Simulation summary

At the DFT-PBEsol level, TaWSi4 [Cmmm, No. 65] shows an E_f of -0.5 eV atom⁻¹.

According to DFT-r2SCAN, ordered Hg0.5Zn0.5Se [R-3m, No. 166] (remark: doubtful: it includes the strain energy of another functional's geometry) has an E_f of -0.3 eV atom⁻¹.

According to DFT-PBE, Ba3HfZr2O9 [Cmmm, No. 65] has an E_f of -3.3 eV atom⁻¹.

According to DFT-PBE, In3AgSn [Cm, No. 8] has an E_f of 0.0 eV atom⁻¹.

According to revPBE, ordered Mg0.5Cd0.5Se [P3m1, No. 156] has an E_f of -0.9 eV atom⁻¹.

According to DFT-r2SCAN, δ-WN [P-6m2] has an E_f of -0.2 eV atom⁻¹. Experiment gives it a formation enthalpy of -24.5 kJ/mol (δ, WC-type, 298 K).

According to DFT-PBEsol, Ru8CuAl7 [I4/mmm, No. 139] has an E_f of -0.5 eV atom⁻¹.

At the DFT-r2SCAN level, NbVN2 [Pmm2, No. 25] shows an E_f of -1.3 eV atom⁻¹.

According to DFT-r2SCAN, BaInBO3F2 [P-62c, No. 190] has an E_f of -2.9 eV atom⁻¹.

At the optB88-vdW level, ordered Sn0.2Si0.8C [P3m1, No. 156] (remark: doubtful: it includes the strain energy of another functional's geometry) shows an E_f of 0.1 eV atom⁻¹.

According to DFT-PBE, Au2PbP2 [Cmcm, No. 63] has an E_f of -0.2 eV atom⁻¹.

According to MACE-MPA-0 (machine-learned potential), SnC2O6 [C2, No. 5] has an E_f of -1.2 eV atom⁻¹.